ωB97M(2)//PBE0-D3(BJ) run on gas-phase reaction TeH(iPr) → Te + C3H8 (remark: not checked against measurements; spin-orbit coupling is treated only roughly) finished: reaction enthalpy at 298 K = 75.7 kJ/mol
binary-encounter-Bethe (BEB) theory on Hartree-Fock orbitals with an ωB97M-V threshold run on gaseous AlCl3(NHMe2), name: trichloro(dimethylamine)aluminium (remark: not checked against measurements) finished: total electron ionization cross section at 12 eV = 0.151 Å², total electron ionization cross section at 15 eV = 2.08 Å², total electron ionization cross section at 20 eV = 6.44 Å², total electron ionization cross section at 30 eV = 12.7 Å², total electron ionization cross section at 50 eV = 17.9 Å², total electron ionization cross section at 70 eV = 19.0 Å²
DD-r²SCAN run on InGaZnO4 [No. 10], pair made of hafnium incorporated on the indium sublattice and lithium incorporated on the zinc sublattice, ordered cation distribution, stable (not metastable) configuration for each charge state (remark: not checked against measurements) finished: (+/0) thermodynamic transition level above the valence band edge = 0.84 eV, pressure coefficient of the (+1/0) transition level relative to the valence band maximum = -20 meV/GPa, rate of change with pressure of E_C − E_T for the (+1/0) level = 43 meV/GPa
r²SCAN on r²SCAN+rVV10 geometries run on Ru(0001), with a quarter layer of O in hcp hollows (2×2), C atom (bonded to 3 H and N; one of 8 alike) of intact adsorbed Zr(NMe2)4, coverage 0.99 per nm² finished: net Bader charge of the carbon atom in the ground state = 0.27 e, final-state Bader charge of C, including the core-hole charge = -0.81 e, screening electrons gained by the adsorbate with the core hole (Bader count, which overstates charge transfer) = 0.50, initial-state ΔBE(C 1s) range across like atoms (max − min) = 0.54 eV
DFT-r2SCAN run on anatase TiO2 [I41/amd], W on Ti's site finished: Bader charge of the W atom in charge state +2 = 3.20 e
ωB97M-V/SMD//B3LYP-D4 with no outer waters run on aqueous [Hf(C2H4NO2)2(OH)2(H2O)], pentagonal bipyramidal, singlet, ligand bound by 2 amine N and 2 carboxyl O; ligand, in any protonation state: glycinate finished: IAO charge on Hf = 1.64 e, mean intrinsic atomic orbital charge per glycinate ligand = -0.45 e, intrinsic atomic orbital (IAO) charge of the aqua ligand = 0.20 e, average net charge per OH⁻ ligand from IAO population analysis = -0.47 e, IAO partial charge of the most positively charged hydrogen atom = 0.438 e
r²SCAN+rVV10 run on initially bare monoclinic HfO2(-111), after replacing 10.7 O per nm² by S, 1.31 nm² cell (remark: a rebuilt layer, which a real surface needn't reach; from a provisional projection) finished: avg. ICOHP (Hf–O back bonds, intact), before modification, surface Hf binding 3 added S = -4.11 eV, final-state average ICOHP of the unbroken back bonds to O of surface Hf atoms having 3 added S neighbors = -4.63 eV
r²SCAN+rVV10 run on (100) surface of copper carrying 1.0 Cl per nm² on the terrace, etch step *Cu + *Cl → CuCl(g) (the Cu is an adatom, and takes Cl from the terrace), simulation cell with a 1.01 nm² cross-section parallel to the surface finished: r(Cu-Cl) at the TS, bond formed = 2.56 angstrom, Cu–Cl separation at the saddle point (shortest of 4 bonds broken in the reaction) = 2.43 angstrom, Cu–Cl separation at the saddle point (longest of 4 bonds broken in the reaction) = 2.89 angstrom, lower bound on the imaginary frequency of the transition state = 58 cm⁻¹
RPBE ΔSCF on r²SCAN+rVV10 geometries run on pristine rhodium (111) substrate, Si atom (in C4H13NSi2; bonded to N and 3 C) of reacted SiMe3(NHSiMe3) (split into C4H13NSi2 (on Rh) and 2 × CH3 (on Rh)), at a coverage of 1.01/nm² (remark: its lab check passed, but had no case like this; other products may be lower; the hole is probably overscreened in this small cell) finished: Si 2p3/2 BE (vs. E_F, one-point calibration to experiment) = 100.90 eV
PBE0-D3(BJ) run on the gas-phase reaction Ni(MeCp)2 → Ni(MeCp) + MeCp finished: shortest Ni-C bond to the ligand that leaves, measured in the reactant before dissociation = 2.175 angstrom, largest Ni-C separation between the centre and the leaving ligand in the reactant = 2.187 angstrom, sum of Wiberg-Mayer bond orders to the leaving ligand = 0.89, Bader fragment charge of the leaving ligand before dissociation = -0.42 e, electronic dissociation energy to frozen fragments = 380 kJ/mol
PBE0-D3(BJ) run on gas-phase reaction GeBr4 + NH3 → GeBr3(NH2) + HBr (remark: not checked against measurements; the barrier from the reactants' complex may be much higher) finished: ΔH‡ (298 K), one step, relative to separated reactants = 58.8 kJ/mol, entropic term ΔS‡ of the one-step barrier at 298 K and 1 bar, measured from separated reactants = -143 J/(mol K)
binary-encounter-Bethe (BEB) theory on Hartree-Fock orbitals with an ωB97M-V threshold run on gaseous TiClBr, name: bromochlorotitanium (remark: not checked against measurements; Hartree-Fock's electronic state may differ from DFT's) finished: k_ion (Maxwellian electrons, k_BT = 2 eV) = 3.4e-16 m³/s, k_ion (Maxwellian electrons, k_BT = 3 eV) = 2.8e-15 m³/s, k_ion (Maxwellian electrons, k_BT = 5 eV) = 1.7e-14 m³/s, k_ion (Maxwellian electrons, k_BT = 10 eV) = 8.4e-14 m³/s
ωB97X-D3(BJ) run on gaseous SnF4(NH3)⁻, doublet, anion of: amminetetrafluorotin finished: q_Hirshfeld(Sn) = 0.41 e, lowest F Hirshfeld atomic charge = -0.40 e, Hirshfeld charge of the most positive fluorine atom = -0.36 e, Hirshfeld partial charge of the ammonia ligand = 0.14 e, Hirshfeld N_α − N_β for the Sn atom = 0.60, lowest Hirshfeld spin population (N_α − N_β) on one F atom = 0.01
DFT-r2SCAN run on amorphous In-Ga-Zn oxide (In:Ga:Zn = 3:1:1), In atom (bonded to 6 O; 3.39 Å from the defect) at an O vacancy (charge 0; the missing O was bonded to 1 In and 2 Ga; nearest metals Ga at 1.6 Å, In at 1.7 Å, Ga at 2.4 Å, Zn at 2.6 Å and In at 3.4 Å) (remark: not checked against measurements; a learned potential made the glass; with the core hole its sign may differ) finished: In 1s binding energy shift without final-state effects, relative to the In average in the defect-free film = 0.11 eV, initial-state indium 1s core-electron binding energy minus that of the same atom without the defect = 0.08 eV
r²SCAN on r²SCAN+rVV10 geometries run on amorphous SiCN:H with a hydrogen content of 21 at.% (simulation cell Si46N32C26H28), reaction Si-N + HF → Si-F + H-N of one molecule with one Si-N bond, site-averaged over 2 representative bonds (remark: barely checked against measurements; the glass is a bond-switching model; this glass's gap and easiest reactions may be those of defects; probably about 0.2 eV too low, to judge by coupled cluster on molecules; many such bonds gave no path; at some sites the attacked bond doesn't fully break; at some sites a higher saddle may lie on the way) finished: transition state energy E_TS (referenced to the free gas and pristine glass) = 1.10 eV, E_TS − E(lowest state of the molecule beside the bond) = 1.50 eV
CCSD(T)//ωB97X-D3(BJ) run on gas-phase electron-impact dissociative ionization e + SiHFClBr → SiHFCl⁺ + Br + 2e (remark: not checked against measurements) finished: minimum energy thermochemically required for the reaction at 0 K = 12.10 eV
optB88-vdW//r²SCAN+rVV10 run on amorphous Si3N4 with 4.3 NH2 and 4.3 NH per nm², reaction N-H* + Mo(MeCp)(CO)2(NO) → N-Mo(CO)2(NO)* + MeCpH (Mo(MeCp)(CO)2(NO) = dicarbonyl(methylcyclopentadienyl)(nitrosyl)molybdenum) at a full inhibitor layer of acetylacetone (enol) (bound by Hacac + NH2* → C5H7O2* + NH3; 3.4 per nm²), less one molecule per cell,, 1.16 nm² cell (remark: not checked against measurements; an unconfirmed saddle; its edge-sharing tetrahedra may be unusually reactive; one patch of a glass that a learned potential made; the slab has a lower form) finished: ΔE‡ relative to the separated reactants = 1.50 eV, activation barrier from the adsorbed state = 2.53 eV, change in transition-state energy due to the inhibitor (inhibited − uninhibited, most favorable site on each) = 1.04 eV
RPBE//rev-vdW-DF2 run on AlCl3 adsorbed on Al-terminated θ-CuAl2(001) precovered with 15.7 Al per nm², 1.46 nm² of surface per periodic cell (remark: the same calculation in rev-vdW-DF2 missed its lab check on clean surfaces) finished: ΔE_ads (negative for stable adsorption) = -0.96 eV, shift in adsorption energy vs. the clean surface (positive if weaker) = 0.17 eV
LAK on r²SCAN geometries run on non-crystalline In–Ga–Zn oxide with [In]:[Ga]:[Zn] = 2:1:1, O atom (bonded to 2 In and 1 Ga; 3.13 Å from the defect) at an O vacancy (charge 0; the missing O was bonded to 1 In, 1 Ga and 1 Zn; nearest metals Ga at 1.5 Å, In at 1.7 Å, Zn at 2.0 Å, Ga at 3.1 Å and Zn at 3.5 Å) (remark: such values missed their lab check; a learned potential made the glass) finished: oxygen-17 quadrupolar coupling C_Q = 4.23 MHz
ωB97M-V//r²SCAN+rVV10 run on fluorinated bixbyite In2O3(111), F areal density 3.4 × 10¹⁴ cm⁻², reaction In* + 3 F* → In vacancy + InF3(g) at a top In atom (originally bonded to 3 O and 3 F), simulation cell with a 1.78 nm² cross-section parallel to the surface (remark: not checked against measurements) finished: E_des of the etch product = 6.68 eV
DFT (LDA) run on parallel heterobilayer of SnSe2 on GaSe with AbbA CaB stacking, stacking listed bottom to top, anions in uppercase, layers strained to a common in-plane lattice constant (remark: not checked against measurements) finished: total energy with respect to AbbA BcA stacking = 8.72 meV per unit cell, interlayer gap Δz between the interfacial atomic planes = 2.992 angstrom, change in electrostatic potential from the bottom vacuum to the top vacuum = -15.5 mV, interlayer shear phonon frequency with the layers treated as rigid = 14.7 cm⁻¹, rigid-layer compressional mode frequency = 25.2 cm⁻¹
transition-state theory on r²SCAN+rVV10 run on clean (110) surface of tungsten, Mo(CO)6 adsorbed on a full inhibitor layer of 3-hexyne (bound by hexyne → C6H9* + ½ H2; 3.4 per nm²), surface cell area 1.48 nm², p = 10 Pa (remark: not checked against measurements; with estimated vibrations) finished: log10(θ) at adsorption-desorption equilibrium for the intact molecule, 250 °C, reactions ignored = -8.7
scalar-relativistic r²SCAN run on neutral Mg atom interacting with a neutral Ga atom in vacuum, classical trajectories on the repulsive branch of the lowest potential curve found, Mg impinging on stationary Ga, laboratory impact energy (remark: not checked against measurements) finished: S_n at 135 eV = 152 eV Å², S_n at 405 eV = 270 eV Å², S_n at 1349 eV = 435 eV Å², S_n at 4046 eV = 598 eV Å²
HSE06 on r²SCAN geometries run on heavily doped Si (Fd-3m) with In substituting for 1.56% of the host atoms (7.7×10²⁰ cm⁻³), without spin-orbit coupling, periodic arrangement of neutral dopant atoms, undoped bulk r2SCAN cell dimensions (remark: not checked against measurements) finished: energy shift of the top of the valence band on doping, with the cores of the host atoms lined up = 0.224 eV, valence-band-edge spectral weight after doping = 83 %, fraction of the valence band edge state on indium = 8.6 %, CBM shift upon doping, with host-core alignment = 0.048 eV, unfolded spectral weight of the conduction band minimum = 98 %, In-projected weight of the conduction-band edge = 1.6 %